Computed values

According to r2SCAN meta-GGA, Sr3GaN3 (space group P63/m) has an E_f of -0.80 eV/atom.

At the r2SCANh level, InB15As8P8 (space group C2) shows an E_f of -0.19 eV/atom.

At the HSE06 hybrid DFT level, ordered GaAs0.25P0.75 (space group P-43m) shows an E_f of -0.50 eV/atom.

At the r2SCAN meta-GGA level, HfVGe (space group I4/mmm) shows an E_f of -0.70 eV/atom.

At the r2SCAN+rVV10 level, Sr2ZnP2 (space group Cmc21) shows an E_f of -1.12 eV/atom.

At the r2SCAN meta-GGA level, Pd2In2Ga (space group P-3m1) shows an E_f of -0.55 eV/atom.

According to r2SCAN meta-GGA, CdSe2O5 (space group C2/c) has an E_f of -0.98 eV/atom. As measured, CdSe2O5 (phase not stated) has a formation enthalpy of -828 kJ/mol (298.15 K).

According to r2SCAN meta-GGA, Ba8Ta7O24 (space group P3m1) has an E_f of -3.22 eV/atom.

At the r2SCAN0 level, BaSr23Zr4O32 (space group Cmmm) shows an E_f of -3.16 eV/atom.

At the r2SCAN meta-GGA level, URuGa (space group P-62m) shows an E_f of -0.46 eV/atom.

According to r2SCAN+U, HgMn15O4F24 (space group Cm) has an E_f of -2.69 eV/atom.

According to r2SCAN+rVV10, SrZn2As2 (space group P-3m1) has an E_f of -0.81 eV/atom.

According to r2SCAN+rVV10, WTe3O12 (space group P-1) has an E_f of -1.35 eV/atom.

At the HSE06 hybrid DFT level, Zn4Fe4Rh3RuO16 (space group C2/m) shows an E_f of -1.43 eV/atom.

At the r2SCAN+rVV10 level, Ag3GeS4 (space group I-42m) shows an E_f of -0.21 eV/atom.

According to r2SCAN meta-GGA, Tb4As3S (space group I4/mmm) has an E_f of -1.98 eV/atom.

At the r2SCAN+rVV10 level, half-Heusler LiMgBi shows an E_f of -0.53 eV/atom.

According to r2SCAN+rVV10, Mg2HgTe3 (space group Cmc21) has an E_f of -0.73 eV/atom.

According to r2SCAN meta-GGA, GdFe2SiC (space group Cmcm) has an E_f of -0.40 eV/atom.

According to r2SCAN meta-GGA, Zn2V2O7 (space group P-1) has an E_f of -2.23 eV/atom.

According to r2SCAN meta-GGA, Ba4Ag3In (space group Pm) has an E_f of -0.32 eV/atom.

At the r2SCAN+rVV10 level, Rh2AgZn3 (space group P4/mmm) shows an E_f of -0.35 eV/atom.

At the r2SCAN meta-GGA level, Hf3Pt3Zn2 (space group P63/mcm) shows an E_f of -0.94 eV/atom.

At the r2SCAN+rVV10 level, InSbSe (space group P21/m) shows an E_f of -0.42 eV/atom.

At the r2SCAN+rVV10 level, cubic Zn3N2 shows an E_f of -0.07 eV/atom. In experiments on Zn3N2 (Ia-3), the formation enthalpy is -22.2 kJ/mol (cubic D5_3 type, 298 K).

At the HSE06 hybrid DFT level, BaPbBi4Nb4O18 (space group Amm2) shows an E_f of -2.14 eV/atom.

At the r2SCAN meta-GGA level, LaIrIn2 (space group Cmcm) shows an E_f of -0.70 eV/atom.

According to r2SCAN meta-GGA, Fe5B6 (space group Cmmm) (no spin) has an E_f of -0.03 eV/atom.

According to r2SCAN+rVV10, Sr2P2O7 (space group Pnma) has an E_f of -3.07 eV/atom.

At the r2SCANh level, La12Ag3MgGaGe3S28 (space group P3) (spin-unpolarized) shows an E_f of -1.88 eV/atom.

At the r2SCAN meta-GGA level, Sc4Pd3In (space group Im-3m) shows an E_f of -0.76 eV/atom.

According to r2SCAN meta-GGA, B19 WIr has an E_f of -0.30 eV/atom.